Within r2SCAN, the (201) surface of CaPt4Ge2 (P42/mnm) is found to have a surface energy of 1.20 J/m².

Cd2TeSe (P-4m2) was studied in an optimally tuned hybrid (PBE-based), where its tuned share of exact exchange at short range equals 34.3 % and its spread of the Wannier function that it's tuned on equals 3.44 Å².

Within HSE06, F2 Mg5 O8 Si2 (P2$_{1}$/c) is found to have a calculated band gap of 7.08 eV.

Within r2SCAN, Co4 Ga3 Ge1 (R3) is found to have a volume of 12.2 Å³ per atom.